formula  space group  method  remark  alloy formation enthalpy from the P21/m parent compounds CsHgBrI2 and CsHgBrCl2 [meV/atom]
CsHgBrICl  P2_1/m  DFT-r2SCAN  doubtful: the cell and its end members may not have kept one structure  1.459